First-principles data

- amorphous In-Zn-O with In:Zn = 1:5, Zn atom (bonded to 4 O; to 5 O without the defect; 2.28 Å from the defect) at an O vacancy (charge 0; the missing O was bonded to 3 In and 2 Zn; nearest metals In at 1.5 Å, Zn at 2.2 Å, Zn at 2.3 Å, In at 2.6 Å and In at 2.6 Å): LAK on r²SCAN geometries (remark: such values missed their lab check; a learned potential made the glass) ⁶⁷Zn NMR quadrupolar coupling parameter C_Q 13.4 MHz
- reaction V(O)H3(g) + e⁻ → V(O)H2(g) + H⁻(g): ωB97M-V//ωB97X-D3(BJ) (remark: not checked against measurements) reaction threshold energy from thermochemistry at 0 K 1.26 eV
- an extra Sb atom in porous organosilicate glass (SiCOH) with two methyl groups to three Si, charge -1, Fermi level at mid-gap, mean over cells' lowest sites: r²SCAN+rVV10 on r²SCAN geometries (remark: not checked against measurements; the glass is a bond-switching model) dissolution energy relative to bulk Sb 3.70 eV, solution energy relative to an isolated Sb atom 0.91 eV
- β-Si3N4 (P63/m), P on Si's site next to interstitial H, charge -1, spin 1/2, about C1 symmetry, nucleus: N with 3 Si at 1.72 to 1.74 Å, 3.0 Å from the atom with the most spin: PBEsol on HSE06 geometries (remark: this charge is never the stable one) ¹⁴N Fermi contact hyperfine constant 3.86 MHz, dipolar hyperfine coupling T of ¹⁴N (A∥ = A_iso + 2T) 1.92 MHz, ¹⁴N quadrupole coupling constant e²qQ/h -2.26 MHz, Voronoi spin population of the atom 0.046 electrons